Simulation summary

Crystal & Symmetry & System & measured & Theory & Result \\
\hline
cubic barium fluoride & No. 225 & (110) biaxial strain, ε = -1.6% & unstrained BaF2 (Fm-3m): thermal conductivity 0.109 W/(cm K) (single crystal, 305 K) & r2SCAN & lowest zone-center optical phonon frequency (negative if imaginary) 188.5 cm-1; isotropic average of the lattice thermal conductivity tensor at room temperature 9.525 W/(m K); average lattice thermal conductivity of the isotopically pure crystal at room temperature 9.558 W/(m K) \\
KTO & No. 65 & - & - & PBEsol & lowest zone-center optical phonon frequency (negative if imaginary) 47.72 cm-1 \\
ordered In$_{0.5}$Al$_{0.5}$P$_{0.75}$As$_{0.25}$ & No. 115 & +3% uniaxial strain parallel to [110] & - & PBEsol+D3(BJ) & lowest zone-center optical phonon frequency (negative if imaginary) 45.36 cm-1 \\
Na$_{3}$Br$_{2}$Cl & No. 63 & - & - & PBEsol & lowest zone-center optical phonon frequency (negative if imaginary) 72.93 cm-1; one-third of the trace of the high-frequency dielectric tensor 2.817; direction-averaged n(0) 1.679 \\
thallium tantalum selenide & No. 217 & - & - & PET-OMat-S (machine-learned potential) & lowest zone-center optical phonon frequency (negative if imaginary) 22.64 cm-1 \\
Cs$_{2}$AgAuTe$_{2}$ & No. 187 & +1% uniaxial strain parallel to [0001] & - & PET-OMat-S+D3(BJ) (machine-learned potential) & lowest zone-center optical phonon frequency (negative if imaginary) 30.64 cm-1 \\
C15 NbCo$_{2}$ & No. 227 & +3% strain along the [111] axis, no transverse cell relaxation & - & PBEsol & lowest zone-center optical phonon frequency (negative if imaginary) -82.20 cm-1 \\
NaH$_{3}$N$_{3}$C$_{3}$O$_{3}$Cl & No. 160 & - & - & r2SCAN & lowest zone-center optical phonon frequency (negative if imaginary) 53.76 cm-1; one-third of the trace of the high-frequency dielectric tensor 2.289; direction-averaged n(0) 1.513; signed birefringence (n$_{ε}$ − n$_{ω}$) -0.229 \\
BiAs$_{3}$S$_{2}$Te$_{4}$ & No. 160 & - & - & r2SCAN+D3(BJ) & lowest zone-center optical phonon frequency (negative if imaginary) -89.54 cm-1 \\
ordered Hf$_{0.5}$Zr$_{0.5}$SeTe & No. 8 & - & - & rVV10 & lowest zone-center optical phonon frequency (negative if imaginary) 48.85 cm-1 \\
Fe3Pb & P63/mmc & - & - & PBEsol & lowest zone-center optical phonon frequency (negative if imaginary) 88.19 cm-1 \\
TiW2NbSi4 & Pmm2 & - & - & PBEsol & lowest zone-center optical phonon frequency (negative if imaginary) 58.91 cm-1; dimensionless electron–phonon coupling λ$_{el}$-ph 0.605; electron mean free path λ (300 K) 4.639 nm \\
tungsten & No. 223 & +1% strain along the [110] axis, no transverse cell relaxation & - & MACE-MPA-0 (machine-learned potential) & lowest zone-center optical phonon frequency (negative if imaginary) 66.33 cm-1 \\
ScPdNiIn & No. 216 & - & - & PBEsol & lowest zone-center optical phonon frequency (negative if imaginary) 106.4 cm-1; dimensionless electron–phonon coupling λ$_{el}$-ph 0.416; electron mean free path λ (300 K) 6.000 nm \\
Zr$_{2}$AgCu & No. 123 & - & - & PBEsol & lowest zone-center optical phonon frequency (negative if imaginary) 101.5 cm-1 \\
Ga$_{2}$Ge & No. 12 & - & - & PET-OMAD-S (machine-learned potential) & lowest zone-center optical phonon frequency (negative if imaginary) 30.08 cm-1 \\
fergusonite LaNbO4 & C2/c & +2.4% biaxial strain in the (001) plane, other dimensions held & unstrained LaNbO4 (fergusonite, C2/c): refractive index 2.094 (single crystal, middle principal value) & r2SCAN & lowest zone-center optical phonon frequency (negative if imaginary) 91.97 cm-1; one-third of the trace of the high-frequency dielectric tensor 4.271; direction-averaged n(0) 2.067 \\
ordered In$_{0.5}$Al$_{0.5}$P$_{0.5}$As$_{0.5}$ & No. 156 & - & - & PBEsol & lowest zone-center optical phonon frequency (negative if imaginary) 40.95 cm-1 \\
chalcopyrite copper indium telluride & - & - & - & PET-OMAD-S (machine-learned potential) & lowest zone-center optical phonon frequency (negative if imaginary) 46.22 cm-1 \\
SrRhF6 & R-3 & on the lattice of CaRhF6 & - & r2SCAN & lowest zone-center optical phonon frequency (negative if imaginary) 110.4 cm-1 \\
Heusler NbCo$_{2}$Al & - & shear strain of +4.5% between the [001] and [110] directions & - & r2SCAN & lowest zone-center optical phonon frequency (negative if imaginary) 209.3 cm-1 \\
TaAg2Ga3 & P4mm & - & - & SOGGA11 & lowest zone-center optical phonon frequency (negative if imaginary) 18.63 cm-1 \\
ordered Cd$_{0.2}$Hg$_{0.4}$Zn$_{0.4}$S & No. 119 & at the lattice parameters of CdHg$_{2}$Zn$_{2}$Se$_{5}$ & - & r2SCAN & lowest zone-center optical phonon frequency (negative if imaginary) 21.25 cm-1 \\
CsRb3Se2 & P-4m2 & - & - & SevenNet-l3i5 (machine-learned potential) & lowest zone-center optical phonon frequency (negative if imaginary) 35.61 cm-1 \\